DFT results

When V_O defect in the interface region of a-Al₂O₃ on a-InGa₃Zn₂O₈ (mixed Ga/Zn coordination (1 Ga, 2 Zn), 1.6 Å inside a-InGa₃Zn₂O₈ from interface 2) is calculated with TASK (remark: one site in one model; includes a wider rearrangement of the stack; a lower structure may be missing; the same calculation in HSE06 missed its lab check), the effective correlation energy U for defect charge q = +1 is -2.00 eV.
When V_O defect in the interface region of a-Hf₀.₅Zr₀.₅O₂ on a-SiO₂ (5.6 Å from interface 1 in a-Hf₀.₅Zr₀.₅O₂, coordinated by 3 Zr) is calculated with HISS (remark: one site in one model; not converged with the cell's size; the same calculation in HSE06 missed its lab check), the effective correlation energy U for defect charge q = 0 is 0.39 eV and the effective correlation energy U for defect charge q = -1 is 0.10 eV.
When a near-interface V_O at the 4H-SiC(0001)/Al₂O₃ interface (interface 1, 4H-SiC (0001) (Si face)/amorphous Al₂O₃, d = 2.9 Å into the Al₂O₃, site bonded to 3 Al atoms) is calculated with HISS (remark: one site in one model; includes a wider rearrangement of the stack; not converged with the cell's size; a lower structure may be missing; the same calculation in HSE06 missed its lab check), the effective correlation energy U for defect charge q = +1 is -1.87 eV.
We ran HSE06 (relaxed in HSE06) on self-trapped holes (a peroxide at charge +2) in amorphous In-Zn oxide (In:Zn = 2:1) (on atoms within a few Å of an O site at the top of the valence band, originally bonded to In at 2.02 Å, In at 2.03 Å, Zn at 2.34 Å) (remark: a learned potential made the glass; not checked against measurements, and a related check on crystals missed; one site in one model; includes a lasting rearrangement of the glass) and found that its effective electron–electron correlation energy U is -0.54 eV.
We ran TASK on interstitial H atom in the vicinity of the a-ZrO₂/a-Al₂O₃ interface (amorphous Al₂O₃ layer, 2.7 Å away from interface 1, bonded to 1 oxygen when the charge is +1 and to 1 aluminum when it is -1) (remark: one site in one model; the same calculation in HSE06 missed its lab check) and found that its effective correlation energy U for defect charge q = 0 is -3.53 eV.
When an H interstitial near where Al₂O₃ meets the (0001) face of Al₀.₂₅Ga₀.₇₅N (2.4 Å from interface 1 into the amorphous Al₂O₃ layer, Ga-polar Al₀.₂₅Ga₀.₇₅N(0001) in contact with a-Al₂O₃, +1 charge state bonded to 1 O, -1 charge state bonded to 3 Al) is calculated with HISS (remark: one site in one model; its depth differs with its charge; the same calculation in HSE06 missed its lab check), the effective correlation energy U for defect charge q = 0 is -3.61 eV.
We ran HISS on interstitial H near the Si(110)/SiO₂ interface (7.5 Å from interface 2 into the Si, q = +1: bonded to 2 Si, q = -1: bonded to 1 Si) (remark: one site in one model; the same calculation in HSE06 missed its lab check) and found that its effective correlation energy U for defect charge q = 0 is -0.34 eV.
We ran DD-PBE0 on O_i in a-In-Ga-Zn-O (In:Ga:Zn = 5:1:6) (peroxide dumbbell when relaxed at charge 0, O–Zn 2.04 Å and O–In 2.22 Å at one end, O–In 2.36/2.44/2.47 Å at the other) (remark: a learned potential made the glass; not checked against measurements, and a related check on crystals missed; a single hole may be bound too weakly; one site in one model; includes a lasting rearrangement of the glass) and found that its effective electron–electron correlation energy U is -0.98 eV.
We ran r2SCAN meta-GGA on interstitial O₂ in an amorphous In–Ga–Zn oxide with atomic ratio In:Ga:Zn = 4:2:3 (void-adjacent site whose q = 0 configuration is triplet O₂ with neither O metal-bound) (remark: a learned potential made the glass; not checked against measurements, and a related check on crystals missed; one site in one model) and found that its effective electron–electron correlation energy U is 0.45 eV.
When an O vacancy in the near-interface region of SiO₂ on polar-face 4H-SiC (interface 2, 4H-SiC (0001̄) (C face)/amorphous SiO₂, d = 2.5 Å into the SiO₂, site bonded to 2 Si atoms) is calculated with r2SCAN meta-GGA (remark: one site in one model; the same calculation in HSE06 missed its lab check), the effective correlation energy U for defect charge q = +1 is -0.77 eV, the effective correlation energy U for defect charge q = 0 is 3.64 eV and the effective correlation energy U for defect charge q = -1 is 0.45 eV.
When the +2 charge state of a peroxide created by self-trapping of holes in a-Ga-Zn-O (Ga-to-Zn ratio of 2 to 1) (within a few Å of an O site at EV, initially d(O–Ga) = 1.82 Å and d(O–Zn) = 1.90, 1.93 Å) is calculated with HSE06 (relaxed in HSE06) (remark: a learned potential made the glass; not checked against measurements, and a related check on crystals missed; one site in one model), the effective electron–electron correlation energy U is -0.57 eV.
We ran HSE06 hybrid DFT on a single N-for-O substitution in amorphous-phase InGaZnO₄ (mean over 3 sites with 2 In + 1 Ga + 1 Zn around the replaced O) (remark: a learned potential made the glass; not checked against measurements, and a related check on crystals missed; a single hole may be bound too weakly) and found that its effective electron–electron correlation energy U is 0.07 eV.
When near-interface O vacancy in Al₂O₃/GaN(0001) (4.8 Å inside the a-Al₂O₃ layer, measured from interface 1 with the Ga-face (0001) of GaN, site bonded to 3 Al atoms) is calculated with HISS (remark: one site in one model; not converged with the cell's size; a lower structure may be missing; the same calculation in HSE06 missed its lab check), the effective correlation energy U for defect charge q = +1 is -1.10 eV.
We ran DD-PBE0 on N occupying the oxygen site in amorphous 3:2:1 In-Ga-Zn oxide (O site originally coordinated by two Ga at 1.88 and 1.89 Å and two In at 2.25 and 2.29 Å) (remark: a learned potential made the glass; not checked against measurements, and a related check on crystals missed; a single hole may be bound too weakly; one site in one model) and found that its effective electron–electron correlation energy U is -0.35 eV.
When a peroxide defect formed by hole self-trapping (charge state +2) in amorphous In-Ga-Zn-O (In:Ga:Zn = 2:1:1) (within a few Å of an O site at EV, initially d(O–Zn) = 1.92 Å and d(O–In) = 2.06, 2.13 Å) is calculated with DD-PBE0 (remark: a learned potential made the glass; not checked against measurements, and a related check on crystals missed; a single hole may be bound too weakly; one site in one model), the effective electron–electron correlation energy U is -0.54 eV.
We ran r2SCAN meta-GGA on O_i in amorphous In₂O₃ (at a site where it relaxes in charge state 0 to a peroxide ion, with O–In bonds of 2.21, 2.45 and 2.57 Å on one O and 2.18 and 2.23 Å on the other) (remark: a learned potential made the glass; not checked against measurements, and a related check on crystals missed; a single hole may be bound too weakly; one site in one model; a lower form of another sort isn't counted) and found that its effective electron–electron correlation energy U is -0.79 eV.
When self-trapped holes (a peroxide at charge +2) in amorphous In-Ga oxide (In:Ga = 1:1) (on atoms within a few Å of an O site at the top of the valence band, originally bonded to Ga at 1.82 Å, Ga at 1.88 Å, In at 2.26 Å) is calculated with r2SCAN meta-GGA (remark: a learned potential made the glass; not checked against measurements, and a related check on crystals missed; a single hole may be bound too weakly; one site in one model), the effective electron–electron correlation energy U is -0.13 eV.
We ran r2SCAN meta-GGA on V_Ge near the interface of a pseudomorphic Si₀.₅Ge₀.₅ epilayer on Si(001) (in the Si₀.₅Ge₀.₅, 0.7 Å away from interface 1, site bonded to 1 germanium and 3 silicon atoms) (remark: one site in one model; a nearby site is lower; a lower state of another sort isn't counted; includes a wider rearrangement of the stack; the same calculation in HSE06 missed its lab check) and found that its effective correlation energy U for defect charge q = -1 is 0.08 eV.
When the molecular O₂ interstitial defect in amorphous InZnO (In/Zn = 1/1) (void-adjacent site whose q = 0 configuration is triplet O₂ with neither O metal-bound) is calculated with HSE06 (relaxed in HSE06) (remark: a learned potential made the glass; not checked against measurements, and a related check on crystals missed; one site in one model), the effective electron–electron correlation energy U is -0.27 eV.
When N_O in amorphous In-Zn oxide (In:Zn = 5:1) (at the position of a host O atom formerly bound to In (2.06 Å), In (2.13 Å) and In (2.24 Å)) is calculated with r2SCAN meta-GGA (remark: a learned potential made the glass; not checked against measurements, and a related check on crystals missed; a single hole may be bound too weakly; one site in one model; includes a lasting rearrangement of the glass; in a larger cell the conduction band may take its electrons), the effective electron–electron correlation energy U is 0.11 eV.
We ran r2SCAN meta-GGA on N on O's site in amorphous In-Ga oxide (In:Ga = 1:5) (at an O site originally bonded to Ga at 1.84 Å, Ga at 1.84 Å, Ga at 1.92 Å) (remark: a learned potential made the glass; not checked against measurements, and a related check on crystals missed; a single hole may be bound too weakly; one site in one model; includes a lasting rearrangement of the glass) and found that its effective electron–electron correlation energy U is 0.01 eV.
We ran TASK on an N vacancy near the Si₃N₄/GaN interface, polar faces of GaN (3.9 Å deep in GaN from interface 1, the Ga-polar (0001) face of GaN in contact with Si₃N₄, 4-fold Ga coordinated) (remark: one site in one model; the same calculation in HSE06 missed its lab check) and found that its effective correlation energy U for defect charge q = +2 is -0.17 eV, its effective correlation energy U for defect charge q = +1 is 2.51 eV and its effective correlation energy U for defect charge q = 0 is 0.31 eV.
When the molecular O₂ interstitial defect in amorphous InGaO (In/Ga = 3/1) (void-adjacent site whose q = 0 configuration is triplet O₂ with neither O metal-bound) is calculated with r2SCAN meta-GGA (remark: a learned potential made the glass; not checked against measurements, and a related check on crystals missed; one site in one model), the effective electron–electron correlation energy U is -0.08 eV.
We ran HSE06 (relaxed in HSE06) on interstitial O₂ in a-Ga₂O₃ (void-adjacent site whose q = 0 configuration is triplet O₂ with neither O metal-bound) (remark: a learned potential made the glass; not checked against measurements, and a related check on crystals missed; one site in one model) and found that its effective electron–electron correlation energy U is 0.07 eV.